Formula & System & Theory & Remark & ¹⁷O quadrupolar coupling constant C_Q [MHz] & Quadrupole asymmetry parameter η \\
\hline
InGaZnO4 quenched into the amorphous state at 3 K ps⁻¹ & O atom (bonded to 1 Ga and 2 Zn; 2.56 Å from the defect) at interstitial H (charge -1; as H on metal; nearest metals Ga at 1.6 Å, Zn at 1.8 Å, Zn at 2.5 Å, Ga at 2.6 Å and Zn at 2.7 Å) & r²SCAN & such values missed their lab check; a learned potential made the glass; usually not the lowest form at this charge; the sign means little, as η is near 1 & 3.40 & 0.96 \\